ordered NbW0.5Mo0.5 [F-43m] by GGA-PBEsol (remark: without LO-TO splitting) -> top zone-centre optical mode 258 cm-1
LiGaSeS [I212121], +0.75% isotropic strain within the (001) plane by CHGNet 0.3.0 (machine-learned potential) -> cell volume per atom 22 Å^3/atom
Li3Lu2ScPt3Ge3 [Imm2] by DFT-LDA (remark: doubtful: it includes the strain energy of another functional's geometry) -> E_form -0.9 eV/atom
CaPbSO6 [P312] by PET-MAD-S 1.6 (machine-learned potential) -> bulk elastic modulus 111 GPa